- WO3 (P4/nmm): DFT (PBEsol) computed maximum gap around the Fermi energy 0.567 eV, computed energy of the lowest unoccupied state relative to the highest occupied state 0.567 eV [observed: WO3 (phase not stated): band gap 2.8 eV (indirect, approximate)]
- InSe (R3m), sheet, 3 layers: PET-MAD-S 1.6+D3(BJ) (machine-learned potential) cleaving energy 0.32 J m-2
- CaB6 (Pm-3m), (110) surface, 14.7 Å film: rSCAN computed bandgap 0.00 eV [observed: bulk CaB6 (Pm-3m): band gap 1.0 eV (at X point, approximate, ARPES)]
- Sn (tin) (P6₃/mmc, hexagonal), phosphorus at a substitutional site (site 1 of 2), doped with 3.12% phosphorus: DFT (PBEsol) (remark: doubtful) ΔV_atom/V_atom -1.569 %
- (110) PtCoGeSi surface (P4mm, tetragonal), film thickness 9.3 Å: DFT-LDA computed bandgap 0.00 eV
- ordered In₀.₅Al₀.₅N (R3m, rhombohedral), aluminum-site lead, substitution level 1/7: DFT (PBEsol) maximum local spin moment 0.145 μB
- rutile GeO2 (P42/mnm), (100) surface, 11.2 Å film: HSE06@PBE EA 6.21 eV
- AlBNP (P3m1, trigonal), neutral hydrogen at an interstitial site, 36-atom simulation cell: HSE06 hybrid DFT computed energy of the lowest unoccupied state relative to the highest occupied state 0.000 eV